Simulation summary

We ran PET-MAD-S 1.6 (machine-learned potential) on hexagonal ScPd6Sn2 (space group P-62m) and found that its G_Hill is 38.12 GPa, its Hill Young's modulus EH is 103.7 GPa, its elastic tensor component C11 is 194.7 GPa, its elastic tensor component C12 is 115.3 GPa, its elastic tensor component C13 is 99.19 GPa and its elastic tensor component C33 is 130.7 GPa.
We ran r²SCAN on rhombohedral IrO3 (space group R-3c) (under biaxial strain of +1% in the (11-20) plane) and found that its lattice constant a is 4.857 angstrom, its cell parameter along the c axis is 12.91 angstrom, its density ρ is 9.138 g/cm3, its average distance from each atom to its closest neighbor is 1.918 angstrom, its shortest O–neighbor distance in the first coordination shell is 1.916 angstrom and its longest O bond length in the first coordination shell is 1.923 angstrom.
We ran DFT-LDA on Cs2Te5 (space group C2/m) (remark: doubtful: it includes the strain energy of another functional's geometry) and found that its formation energy from the elements is -0.53 eV atom⁻¹.
When monoclinic TiPdAu6 (space group C2/m) (uniaxial [100] strain of +1%) is calculated with SevenNet-0 (machine-learned potential), the ΔE vs. the undeformed cell is 0.248 meV atom⁻¹ and the σ (uniaxial, tension positive) is 0.454 GPa.
We ran GGA-PBEsol on orthorhombic VTiSi4 (space group F222) (under biaxial strain of -3% in the (001) plane) and found that its cell volume per atom is 12.4 Å3/atom.
When Bi12HfO20 (space group I23) is calculated with MACE-MPA-0 (machine-learned potential), the polycrystalline longitudinal sound velocity is 2.982 km/s, the speed of sound (shear waves, polycrystal) is 1.702 km/s and the elastic Debye temperature θD is 218.8 K.
When orthorhombic Bi2TeO6 (space group Cmce) (uniaxial [010] strain of +1%) is calculated with GGA-PBEsol, the cell volume per atom is 13.5 Å3/atom.
We ran GGA-PBEsol on NiAs-type ScTe (space group P63/mmc) (-0.8% uniaxial strain along [11-20]) and found that its cell volume per atom is 24.5 Å3/atom.
We ran r2SCAN50 on triclinic C2ClNO (space group P-1) and found that its calculated electronic band gap is 8.13 eV.
We ran HSE on cubic SrVO3 (shear strain of +6.75% between the [110] and [001] directions) (remark: doubtful) and found that its calculated electronic band gap is 0.35 eV.
When monoclinic ordered Al0.5In0.5Bi2Se4 (space group P2/m) (uniaxial [100] strain of -1%) is calculated with PBEsol+D3(BJ), the density of states N(E) averaged over approximately EF ± 0.4 eV is 0.380 states/eV per atom.
We ran r²SCAN on a 2D sheet of ScCl3 and found that its EA is 4.18 eV.
When tetragonal Sr4Au3Sb (space group I4/mmm) (under biaxial strain of -1% in the (001) plane) is calculated with GGA-PBEsol, the cell volume per atom is 27.6 Å3/atom.
We ran r2SCAN+rVV10 on orthorhombic Pb3Si (space group Pmma) (remark: doubtful: it includes the strain energy of another functional's geometry) and found that its formation energy from the elements is 0.37 eV atom⁻¹.
We ran TASK on trigonal PbNi2Cl6 (space group P-31m) and found that its net magnetic moment μ is 0.44 Bohr magnetons per atom.
We ran r2SCAN+D3(BJ) on rhombohedral C4Cl3CoO4Pb (space group R3) (remark: without LO-TO splitting) and found that its top zone-centre optical mode is 2171 cm^-1.
When InAlB2P4 (space group I-42m) is calculated with r²SCAN (remark: doubtful), the electron effective mass m* is 0.54 m_e.
We ran PET-OMat-S (machine-learned potential) on rhombohedral ScBi2S4 (space group R-3m) (remark: doubtful: it includes the strain energy of another functional's geometry) and found that its formation energy from the elements is -0.72 eV atom⁻¹.
We ran HSE on tetragonal ordered Zn0.5Cd0.5InF3 (space group P4/mmm) (under 3 GPa) and found that its calculated min. direct gap is 3.899 eV.
We ran MN15-L on SrPdMnGe2 (space group I-4m2) and found that its net magnetic moment μ is 0.77 Bohr magnetons per atom.
When monoclinic BaYLiSe3 (space group P2_1/m) is calculated with r²SCAN, the cell volume per atom is 27.9 Å3/atom.
When Mg4LaIn3 (space group P4/mmm) is calculated with GGA-PBEsol, the formation energy from the elements is -0.23 eV atom⁻¹.
We ran AK13 on monoclinic NaGaCr2O8 (space group C2/m) and found that its calculated electronic band gap is 2.60 eV.
When monoclinic C14H8S6 (space group P2_1/c) (under 4 GPa) is calculated with PBEsol+D3(BJ), the calculated min. direct gap is 1.113 eV.
We ran r2SCAN+D3(BJ) on monoclinic O (space group C2/m) (under 1.5 GPa) and found that its cell volume per atom is 10.6 Å3/atom.
When cubic AuAg (space group Pm-3m) is calculated with BEEF-vdW, the density of states N(E) averaged over approximately EF ± 0.2 eV is 0.272 states/eV per atom and the E − E(I41/amd) is 36.10 meV atom⁻¹.
When orthorhombic Au3BiO6 (space group Cmmm) (lattice fixed to that of Cu3BiO6) is calculated with HSE, the calculated electronic band gap is 0.00 eV.
When tetragonal WPt5 (space group P4/mmm) is calculated with DFT-LDA, the calculated electronic band gap is 0.00 eV.
When orthorhombic V6MnCo (space group Cmmm) (chemically ordered, Cmmm) is calculated with SOGGA (remark: doubtful: it includes the strain energy of another functional's geometry), the formation energy from the elements is -0.16 eV atom⁻¹.
When rhombohedral ordered In0.75Al0.25Sb0.375As0.625 (space group R3m) (under 2 GPa) is calculated with r²SCAN, the lattice constant a is 4.318 angstrom, the cell parameter along the c axis is 84.80 angstrom, the density ρ is 5.395 g/cm3, the average distance from each atom to its closest neighbor is 2.606 angstrom, the shortest In–neighbor distance in the first coordination shell is 2.604 angstrom and the longest In bond length in the first coordination shell is 2.793 angstrom.
When Li2TaNbO6 (space group R3) is calculated with RS-DDH, the calculated min. direct gap is 5.576 eV.
When cubic ordered RbMg0.5Cd0.5F3 (space group Fm-3m) is calculated with r²SCAN, the G_Hill is 36.90 GPa, the Hill Young's modulus EH is 94.80 GPa, the elastic tensor component C11 is 135.3 GPa, the elastic tensor component C12 is 42.39 GPa and the elastic tensor component C44 is 31.63 GPa.